ordered ScSe0.8S0.2 (I4/m), Te substitutional on Se, 1 out of 12 by r2SCAN+SOC (remark: doubtful: it includes the strain energy of another functional's geometry) -> substitution energy 1.34 eV
Y2ZnO4 (C2/m), Bi substituting for Y (site 2 of 2), 1 in 8 by DFT-HSE06 -> substitution energy 7.07 eV
Zn3Al2Si3N8 (Pm), O substituting for N (site 6 of 8), 1 in 16 by DFT-PBEsol -> substitution energy -0.84 eV
Sn5Ge2Si5 (Pm), Pb substitutional on Sn (next to 1 Ge and 3 Sn), 1 out of 10 by BEEF-vdW (remark: doubtful: it includes the strain energy of another functional's geometry) -> substitution energy 0.66 eV
B-tantalum pentoxide, Sb substitutional on Ta, 1 out of 8 by MS1 (remark: doubtful: it includes the strain energy of another functional's geometry) -> substitution energy 5.20 eV
In10Sn4Bi (I4/m), Si substitutional on In (8-fold site), 1 out of 20 by OFR2 (remark: doubtful: it includes the strain energy of another functional's geometry) -> substitution energy 0.95 eV
Sc8As3PSe4 (R-3m), S substitutional on Se (site 1 of 2), 1 out of 8 by DFT (LDA) (remark: doubtful: it includes the strain energy of another functional's geometry) -> substitution energy -0.55 eV
ordered Ga0.75Al0.25P (C222_1), Zn substitutional on Ga (site 1 of 2), 1 out of 12 by DFT-PBEsol (remark: doubtful) -> substitution energy 0.92 eV
Zn2In2S5 (R3m), Se substitutional on S (next to 1 Zn), 1 out of 20 by PET-OMat-S+D3(BJ) (machine-learned potential) -> substitution energy 0.43 eV
AgZnBi (C2/m), Cu substituting for Zn, 1 in 8 by MACE-MPA-0 (machine-learned potential) -> substitution energy 0.01 eV
CdZn2SeTe2 (Cm), As substitutional on Te (next to 2 Cd and 2 Zn), 1 out of 12 by MACE-MPA-0 (machine-learned potential) -> substitution energy 0.80 eV
ordered BaMg2In1.5Ga0.5 (C222), Sn substitutional on In (5-fold site), 1 out of 9 by SOGGA (remark: doubtful: it includes the strain energy of another functional's geometry) -> substitution energy -0.82 eV
AgInGa5 (P4/mmm), Pd substituting for Ag, 1 in 8 by optB88-vdW (remark: doubtful: it includes the strain energy of another functional's geometry) -> substitution energy -0.98 eV
HfNb2Mo3 (P4/mmm), Mn substituting for Nb, 1 in 8 by DFT-PBEsol -> substitution energy 0.65 eV
GaAl5As3Sb3 (P3m1), Ge substitutional on As (next to 1 Al and 3 Ga), 1 out of 12 by DFT (LDA) (remark: doubtful: it includes the strain energy of another functional's geometry) -> substitution energy 0.99 eV
Ba3SrPt2O9 (P-3m1), Cs substitutional on Ba (9-fold site), 1 out of 6 by BEEF-vdW (remark: doubtful: it includes the strain energy of another functional's geometry) -> substitution energy 4.10 eV
permingeatite (Cu3SbSe4), Bi substitutional on Cu (site 2 of 2), 1 out of 24 by DFT-r2SCAN -> substitution energy 1.30 eV
YTa2N4 (Cmcm), O substitutional on N (next to 3 Ta and 2 Y), 1 out of 24 by DFT-r2SCAN -> substitution energy -2.39 eV
Zr6C5O (C2/m), N substitutional on C (site 1 of 3), 1 out of 20 by DFT-HSE06 -> substitution energy -1.76 eV
kesterite Cu2ZnGeS4 (I-4), Pb substituting for Cu (site 1 of 2), 1 in 8 by DFT-PBEsol -> substitution energy 2.20 eV
γ-titanium aluminide, Hf substitutional on Ti, 1 out of 16 by r2SCAN+SOC (remark: doubtful: it includes the strain energy of another functional's geometry) -> substitution energy 0.21 eV
Cd4Hg3Te7 (R3m), Mn substituting for Cd (site 3 of 4), 1 in 12 by DFT-r2SCAN -> substitution energy -0.06 eV
Sr5Ag3 (Fmmm), Ba substitutional on Sr (4-fold site), 1 out of 20 by optB88-vdW -> substitution energy 0.10 eV
ordered In0.6Al0.4P0.2Sb0.8 (R3m), Ge substitutional on Sb (site 2 of 4), 1 out of 16 by DFT-PBEsol -> substitution energy 0.52 eV